Simulation summary

Cd5S3Te2 (Cm), phosphorus substitutional on sulfur (P_S) (site 2 of 3), site fraction 1/9 | HSE06 hybrid DFT | calculated gap between the highest occupied and lowest unoccupied levels: 0.000 eV